At the GGA-PBEsol level, ZrPtNiGa [P-6m2] (remark: without LO-TO splitting) shows a top optical phonon of 236 cm-1.
According to MACE-MPA-0 (machine-learned potential), LiFeF4 [Cmmm] (under uniaxial strain of +0.8% in the [100] direction) has a highest zone-centre vibration of the computed cell of 479.7 cm⁻¹, an energy relative to the unstrained cell of 0.365 meV/atom and a uniaxial stress, positive in tension of 1.198 GPa.
According to BEEF-vdW, Ca2O2BrCl [C2/m] has a volume of 22 Å³/atom.
At the SCAN level, NaFeO6I [P312] shows a hole mass (harmonic mean over directions) of 2.626 m_e and a largest spin moment on one atom of 1.683 μB.
At the vdW-DF-cx level, Li2ZnBr2Cl2 [Cmm2] shows a mean electron mass of 0.40 m_e.
According to r²SCAN, PdAuCuSn2 [P3m1] has a density of states within about 0.2 eV of the Fermi level of 0.272 states/eV per atom.
At the GGA-PBEsol level, Pd4Ni [I4/mmm] (under uniaxial strain of +2% in the [110] direction) shows a lowest optical phonon at the zone centre (negative if imaginary) of 90.33 cm⁻¹.
According to LDA, TiZn2 [P-62m] (with the lattice vectors of ScZn2) (remark: doubtful: the average over energy may be far from the value at the Fermi level itself, and can even change the other way) has a density of states within about 0.2 eV of the Fermi level of 0.847 states/eV per atom.
According to r²SCAN, InGaBP3 [P6_3mc] (-2% biaxial strain parallel to (0001)) has a strain normal to the (0001) plane of 0.684 %.
At the r2SCAN+D4 level, Al3BN4 [P-43m] (remark: without LO-TO splitting) shows a top optical phonon of 791 cm-1.
At the BLYP level, In3GaAsSb3 [R3m] shows a calculated band gap of 0.0 eV.
According to GGA-PBEsol, Ru4Zn2SnGe [P4/mmm] (remark: without LO-TO splitting) has a top optical phonon of 263 cm-1.
According to r²SCAN, In5Ga2P3Bi4 [R3m] has an energy of formation of 0.0 eV/atom.
At the PBEsol+DMFT level, YPd2ZnGa2 [P-3m1] shows a largest lasting moment of a d shell in the paramagnet of 0.000 μB, a largest instantaneous moment of a d shell of 0.707 μB and a mass enhancement of the quasiparticles of 1.007.
According to HSE, ScZrN2 [P4/mmm] (under uniaxial strain of -1.5% in the [110] direction) has a volume of 11 Å³/atom.
According to vdW-DF3-opt2, CoInSi [P2_1/m] (+1% biaxial strain parallel to (010)) has a density of states within about 0.2 eV of the Fermi level of 0.535 states/eV per atom.